We ran rev-vdW-DF2 on Co(PF₂) adsorbed on the Al/Co termination of CoAl(110) and found that its d_min(Co_ads-Co_surf) is 2.29 Å, its closest Co(ads)–Al(surf) contact is 2.33 Å, its closest P(ads)–Co(surf) contact is 2.10 Å, its closest P(ads)–Al(surf) contact is 2.71 Å, its Co–F bond distance in the adsorbate is 2.14 Å and its maximum F–P bond distance in the adsorbate is 1.73 Å. We ran rev-vdW-DF2 on Co(CH₃)Cl* on Co(0001) and found that its d_min(Co_ads-Co_surf) is 2.23 Å, its closest C(ads)–Co(surf) contact is 2.21 Å, its closest Cl(ads)–Co(surf) contact is 2.33 Å, its Co–C bond distance in the adsorbate is 1.95 Å, its maximum C–H bond distance in the adsorbate is 1.14 Å and its Co–Cl bond distance in the adsorbate is 2.20 Å.